Calculated properties

Task: estimate the DFT (PBEsol) result for interfacial diffusion of Cu along the Ti-terminated Rh(111)–TiN(111) coincidence boundary (commensurate 16:13 interface supercell, rotated 13.9°, TiN strained -0.4%/-0.4%) (remark: the same calculation in r2SCAN missed its lab check; an idealized interface; metastable, as the host can rebuild around the defect).
Answer: energy barrier for migration along [-101] of the pair formed by Cu on a Rh site and a Rh vacancy 2.10 eV and energy barrier for migration along [1-21] of the pair formed by Cu on a Rh site and a Rh vacancy 2.10 eV